DFT results

[r2SCAN+D3(BJ)] MoNbS₂Se₂ [C2/m]: density of states within about 0.4 eV of the Fermi level = 0.508 states/eV per atom
[GGA-PBEsol] Cd₂SSe₃Zn₂ [Amm2], P substitutional on Se (site 2 of 2), 1-in-12 replacement: substitution energy = 1.93 eV
[OFR2] GaRu₂Sc₄Sn [R3̄m], Cd substitutional on Ga, 1-in-4 replacement: density of states within about 0.4 eV of the Fermi level = 0.517 states/eV per atom
[GGA-PBEsol] GaInN₆Sc₄ [Pmm2], neutral Sc monovacancy (site 4 of 4), vs. pure elements, 24 atoms/cell (remark: doubtful): defect formation energy = 9.54 eV
[SevenNet-0 (machine-learned potential)] BaAg2Bi2 [P4/nmm] (remark: without LO-TO splitting): top optical phonon = 127 cm-1
[WC] Pd4As [P-421c], (101) surface, 7.6 Å film: work function = 4.64 eV
[r²SCAN] Pd₃Pt₄Sb (100) [I4/mmm], 7.9 Å thin film: surface energy = 1.60 J/m2
[GGA-PBEsol] sodium hexachloromolybdate(III) (Na₃MoCl₆) [P3̄1c], neutral Cl monovacancy, vs. pure elements, 40 atoms/cell: defect formation energy = 3.50 eV